{"formula": "Zr4RhC2", "sg": "Cmcm", "xc": "r2SCAN", "absorption cross section per particle volume (C_abs/V) for a small sphere immersed in water, 400 to 700 nm [μm²/μm³]": 16, "absorption cross section per particle volume (C_abs/V) for a small sphere immersed in water, 700 to 1350 nm [μm²/μm³]": 5.7}
{"formula": "Y6IrSe5", "sg": "C2/m", "xc": "r2SCAN", "absorption cross section per particle volume (C_abs/V) for a small sphere immersed in water, 400 to 700 nm [μm²/μm³]": 14, "absorption cross section per particle volume (C_abs/V) for a small sphere immersed in water, 700 to 1350 nm [μm²/μm³]": 9.8}